First-principles data

an isolated pair of neutral Ne and Fe atoms, lowest electronic state found, the interaction energy over the bare nuclei's repulsion | scalar-relativistic r2SCAN (remark: not checked against measurements) | screening function Φ(R = 1.6 Å): 0.00110 | screening function Φ(R = 1.8 Å): 0.000515 | screening function Φ(R = 2 Å): 0.000265 | screening function Φ(R = 2.2 Å): 0.000151 | screening function Φ(R = 2.4 Å): 9.08e-05 | screening function Φ(R = 2.6 Å): 5.53e-05
adsorbate-free Mo (110) facet, surface Mo atom (bonded to 10 Mo, and to 2 C and Ru of the adsorbate; 0.1 Å above the adsorbate-free surface's top heavy atom; one of 2 alike) beside intact adsorbed (2,4-dimethylpentadienyl)(ethylcyclopentadienyl)ruthenium, adsorbed at a surface density of 0.89 × 10¹⁴ per cm² | r2SCAN on r2SCAN+rVV10 geometries (remark: partly dissociated, with a bond stretched by over 18%) | Bader atomic charge q(Mo) in the electronic ground state: 0.39 e | QTAIM charge of Mo in the presence of the core hole, including the hole's charge: -0.09 e | range of initial-state Mo 3d5/2 core-level shifts among like atoms (max − min): 0.19 eV
H-covered InP(001)-2×2, reaction SiH4(g) + H* → SiH3* + H2(g) (exchange with a surface group; the molecule's H atom bonds to the surface group's H atom, and the rest of the molecule stays on the surface) at a surface P atom, one H per dimer, 1.39 nm² cell | r2SCAN+rVV10 (remark: not checked against measurements) | energy of adsorption before reaction, with negative values for bound states: -0.29 eV | overall reaction energy, from separated reactants to separated products: 0.31 eV | product-complex energy relative to the separated reactants (products adsorbed, not yet desorbed): 0.28 eV | desorption energy of the gaseous product: 0.03 eV
the reaction CH3N(CH2)NH2* → CH3NCH2* + NH2* on Mo/N-terminated β-Mo2N(001) | r2SCAN+rVV10//rev-vdW-DF2 (remark: not checked against measurements) | reaction energy at infinite separation of the adsorbed species: -2.03 eV